Compound; Case; Theory; Remark; Nuclear quadrupole coupling constant C_Q of ⁶⁷Zn [MHz]
amorphous InGaZnO4 (cooled at 270 K/ps); "Zn atom (bonded to 5 O; to 4 O without the defect; 3.61 Å from the defect) at an O vacancy (charge 0; the missing O was bonded to 2 In and 1 Ga; nearest metals Ga at 1.1 Å, In at 2.0 Å, In at 3.0 Å, Zn at 3.2 Å and In at 3.6 Å)"; HSE06 on r2SCAN geometries; "such values missed their lab check; a learned potential made the glass; includes a lasting rearrangement of the glass"; 12.1